Simulation summary

Crystal & System & Functional & Wiberg bond order between the central Ge and the leaving O & q_IAO(central Ge) [e] & IAO charge on the leaving O [e] \\
\hline
first intermediate in the aqueous cleavage of the Ge-O bond of Ge(OH)F2-OSiH3 (a cluster model of SiGe's oxide) by HF with H3O⁺ & 3 further explicit waters, etchant at 1 mol/L, its parts already together, associative path; at this point: adduct & ωB97M-V/SMD//B3LYP-D4 & 0.69 & 1.87 & -0.96 \\
third intermediate in the aqueous cleavage of the Ge-O bond of Ge(OH)F2-OSiH3 (a cluster model of SiGe's oxide) by HF & 3 further explicit waters, etchant at 1 mol/L, associative path; at this point: adduct & ωB97M-V/SMD//B3LYP-D4 & 0.37 & 1.83 & -0.82 \\